Calculated properties

| Compound | Space group | Case | Theory | Remark | Result |
|---|---|---|---|---|---|
| Cd2SSe2Zn | Cm | Cu-on-Zn substitution (next to 1 S and 3 Se), Cu doping level: 16.7% | LDA | doubtful | net spin moment of the cell 0.492 μB; largest spin moment on one atom 0.149 μB |
| Cd5HgSe5Te | P3m1 | neutral Te-on-Se antisite (site 5 of 5), 36-atom cell, from the pure elements | LDA | doubtful: it includes the strain energy of another functional's geometry | formation energy 0.4 eV |
| Mg3ZnO4 | P4/mmm | (110) surface, 10.6 Å film | PBEsol | - | ionization potential 4.8 eV |
| MgZnO2 | P4/mmm | (110) surface, 17.0 Å film | PBEsol+D3(BJ) | - | electron affinity 2.8 eV |
| O2Si | - | (001)-oriented film, approx. thickness 7 Å, Se instead of the outermost O | PBE+D3 | - | ionization potential 6.4 eV |
| Ga4N3P | P3m1 | neutral Ga monovacancy (site 2 of 4), 32 atoms per supercell | PBE | - | largest shift of a host atom 0.463 Å |
| CoRh | P-6m2 | neutral Rh-on-Co antisite, 36 atoms per supercell | PBE | - | mean outward shift of the defect site's first shell of neighbours 0.029 Å; largest shift of a host atom 0.030 Å |
| Cl3Y | C2/m | 2D slab, 1L | LDA (VWN) | - | mean electron effective mass 1.66 electron masses |